Simulation summary

Ba$_2$Al$_4$Si$_3$Ge (C222, No. 21) by r2SCAN-L → density of states within about 0.4 eV of the Fermi level 0.322 states/eV per atom